Pb3CdS4 (Imm2) by GGA-PBEsol -> formation energy -0.49 eV per atom
IrAgCuBr6 (R3, #146) by r2SCAN+D3(BJ) -> formation energy -0.56 eV per atom
ZnHgMg2S4 (R3m, #160) by LDA -> formation energy -1.02 eV per atom
Ru4Ca4BC3 (I4mm, #107) by r²SCAN -> formation energy -0.10 eV per atom
ZnV4C2S (P-6m2, #187) by LDA (remark: doubtful: it includes the strain energy of another functional's geometry) -> formation energy -0.67 eV per atom
WMo2La3N6 (C2/m, #12) by LDA (remark: doubtful: it includes the strain energy of another functional's geometry) -> formation energy -1.36 eV per atom
ZnAgCr4Se8 (F-43m, #216) by PET-OMat-S (machine-learned potential) -> formation energy -0.52 eV per atom
Pt3RhLa2Si4 (P-4m2, #115) by GGA-PBEsol -> formation energy -1.16 eV per atom
Al2Sr3O6 (I4/mmm, #139) by GGA-PBEsol -> formation energy -2.99 eV per atom; vs expt.: Al2Sr3O6 (Pa-3): formation enthalpy = -844.79 kcal/mol, or -3.3303 eV/atom (298 K)
HgSr2AsSb (Cmc21, #36) by BEEF-vdW (remark: doubtful: it includes the strain energy of another functional's geometry) -> formation energy -0.79 eV per atom
Mo2Ta4C5 (C2, #5) by SOGGA (remark: doubtful: it includes the strain energy of another functional's geometry) -> formation energy -0.49 eV per atom
In2Ag3Au3 (P3m1, #156) by WC (remark: doubtful: it includes the strain energy of another functional's geometry) -> formation energy 0.04 eV per atom
YCuSb2 (P4/nmm) by HSE (remark: doubtful: it includes the strain energy of another functional's geometry) -> formation energy -0.77 eV per atom
AuAg7Ge2Sb (Cm, #8) by PET-OMAD-S (machine-learned potential) -> formation energy 0.05 eV per atom
Al2Mg2S3Te2 (P-3m1, #164), 2D form, thickness 1 layer by PET-MAD-S 1.6+D3(BJ) (machine-learned potential) -> formation energy -1.20 eV per atom
V3B4 (Immm) by LDA (remark: doubtful: it includes the strain energy of another functional's geometry) -> formation energy -0.87 eV per atom; vs expt.: formation enthalpy = -486.6 kJ/mol, or -0.72047 eV/atom (298 K)
AcHO2 (P21, #4) by optB86b-vdW (remark: doubtful: it includes the strain energy of another functional's geometry) -> formation energy -2.71 eV per atom
Hg4CdSeTe4 (P1, #1) by r²SCAN -> formation energy -0.28 eV per atom
GaAlAg2STe3 (P1, #1) by rSCAN (remark: doubtful: it includes the strain energy of another functional's geometry) -> formation energy -0.47 eV per atom
NiCo2Fe2 (R3m, #160) by GGA-PBEsol -> formation energy 0.05 eV per atom
In3Al3Co8Mn2 (Pm, #6) by r²SCAN -> formation energy -0.13 eV per atom
Pt6Hf4CdMg3 (Pm, #6) by r²SCAN -> formation energy -0.91 eV per atom
ordered W0.75Mo0.25 (P4/nmm, #129) by WC (remark: doubtful: it includes the strain energy of another functional's geometry) -> formation energy 0.00 eV per atom
Hg4CdSe3Te2 (Imm2, #44) by LDA (remark: doubtful: it includes the strain energy of another functional's geometry) -> formation energy -0.17 eV per atom